{"formula": "TlInI2", "case": "sheet", "xc": "r2SCAN meta-GGA", "remark": "doubtful: it includes the strain energy of another functional's geometry", "ΔH_f [eV/atom]": -0.70}
{"formula": "ordered Zr0.5Ti0.5O2", "sg": "P2/c", "xc": "MACE-MPA-0 (machine-learned potential)", "ΔH_f [eV/atom]": -3.34, "lab value": "ZrTiO4 (Pbcn): formation enthalpy -2024.1 kJ/mol (298 K)"}
{"formula": "CdP2", "sg": "I4_122", "xc": "r2SCAN meta-GGA", "ΔH_f [eV/atom]": -0.18}
{"formula": "ordered PdGe0.5Si0.5", "sg": "P2_1/m", "xc": "DFT (PBE)", "remark": "doubtful: it includes the strain energy of another functional's geometry", "ΔH_f [eV/atom]": -0.48}
{"formula": "α-Ge3N4", "xc": "r2SCAN meta-GGA", "remark": "doubtful: it includes the strain energy of another functional's geometry", "ΔH_f [eV/atom]": -0.16, "lab value": "Ge3N4 (phase not stated): formation enthalpy -65.3 kJ/mol (298 K)"}
{"formula": "ordered Mg0.6Zn0.4O", "sg": "C2/m", "xc": "MACE-MPA-0 (machine-learned potential)", "ΔH_f [eV/atom]": -2.28}
{"formula": "B2CTe", "sg": "P3m1", "case": "sheet, 1 layer", "xc": "rev-vdW-DF2", "ΔH_f [eV/atom]": 0.86}
{"formula": "NbSTe", "sg": "R3m", "case": "two-dimensional crystal, 1 monolayer", "xc": "PET-OMat-S (machine-learned potential)", "remark": "doubtful: it includes the strain energy of another functional's geometry", "ΔH_f [eV/atom]": -0.73}
{"formula": "Mg17La2", "sg": "P6_3/mmc", "xc": "PBE+D3(BJ)", "remark": "doubtful: it includes the strain energy of another functional's geometry", "ΔH_f [eV/atom]": -0.09}
{"formula": "CdGa4As4Se", "sg": "R3m", "xc": "DFT (PBE)", "ΔH_f [eV/atom]": -0.38}
{"formula": "CsRb3Au7Sn2", "sg": "R3m", "xc": "PET-OMat-S (machine-learned potential)", "ΔH_f [eV/atom]": -0.38}
{"formula": "KAgSiO3", "sg": "C2/c", "xc": "DFT (PBE)", "remark": "doubtful: it includes the strain energy of another functional's geometry", "ΔH_f [eV/atom]": -1.75}
{"formula": "Ta2O5", "sg": "Cmmm", "xc": "r2SCAN meta-GGA", "remark": "doubtful: it includes the strain energy of another functional's geometry", "ΔH_f [eV/atom]": -3.10, "lab value": "Ta2O5 (phase not stated): formation enthalpy -2090 kJ/mol (298 K)"}
{"formula": "ZrWC2", "sg": "P-6m2", "xc": "DFT (PBEsol)", "ΔH_f [eV/atom]": -0.16}
{"formula": "AlGa4AsSb4", "sg": "Cm", "xc": "LAK", "ΔH_f [eV/atom]": -0.30}
{"formula": "CaHfCu7Hg3", "sg": "Pm", "xc": "PET-OMat-S (machine-learned potential)", "ΔH_f [eV/atom]": 0.01}
{"formula": "TaNbTiVSe8", "sg": "P-1", "xc": "vdW-DF-C09", "remark": "doubtful: it includes the strain energy of another functional's geometry", "ΔH_f [eV/atom]": -0.75}
{"formula": "MoReS4", "sg": "C2/m", "case": "two-dimensional crystal, 1 monolayer", "xc": "PET-MAD-S 1.6 (machine-learned potential)", "remark": "doubtful: it includes the strain energy of another functional's geometry", "ΔH_f [eV/atom]": -0.68}
{"formula": "PtPdSi2", "sg": "Pmc2_1", "xc": "DFT (PBE)", "ΔH_f [eV/atom]": -0.60}
{"formula": "Zr2GeSi3N8", "sg": "R3m", "xc": "PET-MAD-S 1.6 (machine-learned potential)", "ΔH_f [eV/atom]": -0.92}
{"formula": "ordered Si0.75Ge0.25O2", "sg": "C2/m", "xc": "DFT-LDA", "ΔH_f [eV/atom]": -2.84}
{"formula": "WC-type MoN", "sg": "P-6m2", "xc": "PET-OMat-S (machine-learned potential)", "ΔH_f [eV/atom]": -0.40, "lab value": "MoN (phase not stated): formation enthalpy -70 kJ/mol"}
{"formula": "baddeleyite (ZrO2)", "xc": "DFT (PBEsol)", "remark": "doubtful: it includes the strain energy of another functional's geometry", "ΔH_f [eV/atom]": -3.55, "lab value": "formation enthalpy -258.2 kcal/mol (baddeleyite)"}
{"formula": "InTe", "sg": "R3m", "case": "sheet, 1 layer", "xc": "PET-OMAD-S (machine-learned potential)", "remark": "doubtful: it includes the strain energy of another functional's geometry", "ΔH_f [eV/atom]": -0.27}
{"formula": "Hf2O2STe", "sg": "P2_1", "xc": "DFT (PBE)", "remark": "doubtful: it includes the strain energy of another functional's geometry", "ΔH_f [eV/atom]": -2.24}
{"formula": "WMoSe3Te", "sg": "Pmn21", "xc": "r2SCAN+rVV10", "remark": "doubtful: it includes the strain energy of another functional's geometry", "ΔH_f [eV/atom]": -0.53}
{"formula": "Ru3AlSi2", "sg": "P-3m1", "xc": "DFT (PBEsol)", "ΔH_f [eV/atom]": -0.75}
{"formula": "CsAgO", "sg": "I4/mmm", "xc": "DFT-LDA", "ΔH_f [eV/atom]": -0.89}
{"formula": "InAl2As2Sb", "sg": "P3m1", "xc": "PET-OMat-S (machine-learned potential)", "ΔH_f [eV/atom]": -0.25}
{"formula": "WRuO4", "sg": "Cmmm", "xc": "DFT (PBEsol)", "ΔH_f [eV/atom]": -1.59}
{"formula": "TiTaAl4", "sg": "Amm2", "xc": "PET-OMat-S (machine-learned potential)", "ΔH_f [eV/atom]": -0.34}
{"formula": "3R-MoSe2", "xc": "DFT-LDA", "ΔH_f [eV/atom]": -0.73, "lab value": "MoSe2 (P63/mmc): formation enthalpy -234.4 kJ/mol, or -0.8098 eV/atom (298 K, fluorine combustion calorimetry)"}